First-principles data

Calculations on monoclinic DyHf4N6 (C2/m, #12) with r²SCAN yield a bulk elastic modulus of 209 GPa.